{"formula": "YbGa3", "sg": "No. 221", "xc": "r2SCAN meta-GGA", "resistivity at 300 K of a square wire 8 nm wide in r2SCAN [μΩ cm]": 30.5}
{"formula": "PdTl2H4", "sg": "No. 139", "xc": "r2SCAN+rVV10", "volume [Å³ per atom]": 14.9}
{"formula": "zinc-blende GaAs", "sg": "F-43m", "xc": "Boltzmann equation in r2SCAN", "share of the lattice thermal conductivity that is tunnelling between modes at 300 K by the Boltzmann equation in r2SCAN [%]": 0.0, "mean lattice thermal conductivity in r2SCAN at 300 K [W/(m K)]": 44.2, "ratio of the best direction's lattice thermal conductivity to the worst's at 300 K by the Boltzmann equation in r2SCAN": 1.00, "lattice thermal conductivity in its worst direction at 300 K by the Boltzmann equation in r2SCAN [W/(m K)]": 44.24, "mean width of the phonons, as a share of their frequency, at 300 K by the Boltzmann equation in r2SCAN [%]": 0.5, "experimental value": "thermal conductivity = 0.455 W/(cm K)"}
{"formula": "SrAu5", "sg": "No. 191", "xc": "r2SCAN meta-GGA", "density [g/cm³]": 13.87, "states at Fermi level [per eV per atom]": 0.33}
{"formula": "Cd3O2S", "sg": "No. 36", "xc": "an optimally tuned hybrid (PBE-based, with a spin-orbit correction)", "calculated excess of the least direct gap over the band gap, by the optimally tuned hybrid [eV]": 0.00}
{"formula": "AuSnSb", "sg": "No. 194", "xc": "r2SCAN meta-GGA", "density [g/cm³]": 9.71, "energy above competing phases [meV/atom]": 64, "cohesive energy [eV/atom]": 3.13, "states at Fermi level [per eV per atom]": 0.39}
{"formula": "Rb4Ta3SbO12", "sg": "R3m", "xc": "r2SCAN meta-GGA", "formation energy [eV per atom]": -2.54}
{"formula": "K3In2As3", "sg": "No. 64", "xc": "HSE06 hybrid DFT", "calculated least direct gap [eV]": 1.44}
{"formula": "CaScTcH6", "sg": "No. 216", "xc": "HSE06 hybrid DFT", "calculated band gap [eV]": 2.86}
{"formula": "BiGaO3", "sg": "P4mm", "xc": "r2SCAN meta-GGA", "density [g/cm³]": 8.43, "energy above competing phases [meV/atom]": 32, "cohesive energy [eV/atom]": 4.36}
{"formula": "TiMoC2", "sg": "No. 166", "xc": "r2SCAN meta-GGA", "net magnetic moment [μB per atom]": 0.00}
{"formula": "LiBaAuSnAs", "sg": "No. 129", "xc": "DFT (PBE)", "formation energy [eV per atom]": -0.76}
{"formula": "LaCu2Al2", "sg": "I4/mmm", "xc": "r2SCAN meta-GGA", "resistivity at 300 K of a square wire 8 nm wide in r2SCAN [μΩ cm]": 28.0}
{"formula": "Th3InN", "sg": "No. 221", "xc": "r2SCAN meta-GGA", "volume [Å³ per atom]": 25.1}
{"formula": "LiCo4AlO8", "sg": "F-43m", "xc": "HSE06 hybrid DFT", "calculated least direct gap [eV]": 4.01}
{"formula": "MoIrB2", "sg": "No. 44", "xc": "r2SCAN+rVV10", "net magnetic moment [μB per atom]": 0.00}